Simulation summary

According to scalar-relativistic MP2, the technetium–rhenium neutral-atom pair in isolation (lowest state found, E(AB) − E(A) − E(B)) (remark: not checked against measurements; lacks spin-orbit coupling, which matters here; less sure, as one determinant describes the pair poorly; far from CCSD(T), as second order isn't enough) has an interatomic potential energy U(r) at r = 1.6 Å of 1.135 eV.

At the r2SCAN+rVV10 level, the band of the In-Cl stretch of Cl bonded to In (one mode per cell) at the reacting site after the step MoO2Cl2 → MoO2Cl* + Cl* on adsorbate-free InP(110) (cell covering 1.5 square nanometres) (remark: not checked against measurements; the product may have lower forms) shows an integrated IR absorption intensity per cell, polarised along the surface normal of 5.7 km/mol.

At the ωB97M-V/SMD//B3LYP-D4 level, the rupture of the Si–N linkage of SiF$_{3}$–N(SiH$_{3}$)$_{2}$ (a molecular model of silicon nitride) on reaction with the F⁻ ion in water (no additional explicit waters, 1 M etchant, associative pathway) (remark: this method missed its lab check; rough, as its top isn't a saddle; with so few waters the barrier may be far off; ωB97M-V's Si-N barriers are far below those from measured etch rates) shows a ΔG‡ at 25 °C (maximum rise in G from the reactants or any prior minimum) of 165.2 kJ/mol, a log10 of the per-bond transition state theory rate in s⁻¹ at 25 °C in 1 M etchant of -16.2 and a log10 of the bimolecular Eyring rate constant per bond (L mol⁻¹ s⁻¹, 25 °C, dilute limit) of 4.3.

At the RPBE on rescaled r2SCAN geometries level, the Ta_Ru-O_i pair in Ru in P6$_{3}$/mmc, hexagonal (96-site supercell, pair separation 2.76 Å, 3 common host neighbors, O coordinated by 4 Ru) (remark: not checked against measurements; may not be converged with the k-mesh) shows a binding energy E$_{b}$ (positive values indicate an attractive interaction) of -0.028 eV.

At the PBEsol (partly with r2SCAN force constants) + T-matrix and Boltzmann transport level, the H$_\text{N}$ defect in β-Si$_{3}$N$_{4}$ (H_N on the 2c site (3-fold axis), q = -2, relaxed to H_i beside V_N, phonon–carrier scattering neglected, 1e20 cm^-3) (remark: the same calculation in r2SCAN missed its lab check on dopants that give free carriers; the defect's scattering is probably a little low; this method makes the pure crystal's conductivity far too high; rough, as an atom is too loosely held to be harmonic) shows a mean inverse phonon lifetime at 2 THz from defect-induced force-constant changes alone of 2.4 ns⁻¹, a mean inverse phonon lifetime at 3 THz from defect-induced force-constant changes alone of 25 ns⁻¹, a mean inverse phonon lifetime at 4 THz from defect-induced force-constant changes alone of 160 ns⁻¹, a mean inverse phonon lifetime at 6 THz from defect-induced force-constant changes alone of 120 ns⁻¹, a mean inverse phonon lifetime at 8 THz from defect-induced force-constant changes alone of 140 ns⁻¹ and a mean inverse phonon lifetime at 12 THz from defect-induced force-constant changes alone of 140 ns⁻¹.

At the ωB97M-V//ωB97X-D3(BJ) level, the gas-phase ion-pair formation e⁻ + CrCp(CO)2(NO) → CrCp(CO)2⁺ + NO⁻ + e⁻ (remark: not checked against measurements; far from the other functionals; the double hybrid and the other functionals disagree) shows a thermodynamic threshold energy at 0 K of 8.28 eV.

At the B3LYP-D4/C-PCM with no outer waters level, [Ta(C$_{6}$H$_{5}$O)(OH)$_{5}$]− in water (octahedral, singlet, ligand bound by 1 phenolic O; ligand, in any protonation state: phenolate) shows a Ta–O_phenolic distance of 2.000 Å, a smallest Ta–O bond length to a hydroxido ligand of 1.975 Å and a length of the longest tantalum–hydroxide bond of 2.029 Å.

According to HSE06 ΔSCF on r2SCAN+rVV10 geometries, a C atom (in C12H10Co2O6; bonded to H, C and 2 Co) of reacted dicobalt hexacarbonyl tert-butylacetylene (rearranged) on hydroxylated monoclinic ZrO2(-111), with 4.5 bridging OH per nm² (coverage 0.75 per nm²) (remark: not checked against measurements; other products may be lower) has a core-level C 1s binding-energy shift (relative to C bonded to H, C and 2 Co in gaseous CCTBA) of -0.58 eV.